Simulation summary

4H-SiC (P63mc) with Cd on 2.78% of the C sites (1.3×10²¹ cm⁻³) (periodic array of neutral dopants, site beside 4 Si (hexagonal), at the undoped r2SCAN lattice, site symmetry 3m, no spin-orbit coupling) was studied in r2SCAN (remark: not checked against measurements; another form is close in energy, and other methods may prefer it), where its calculated mean energy of the Cd p in-gap level relative to the valence band maximum equals 1.95 eV, its calculated minimum energy of the Cd p in-gap band above the VBM equals 1.53 eV, its calculated Cd p gap-level top, E − EV equals 2.58 eV, its electron occupancy of the Cd p-derived defect level in the gap equals 72 % and its cadmium share of the cadmium p level in the band gap equals 29 %.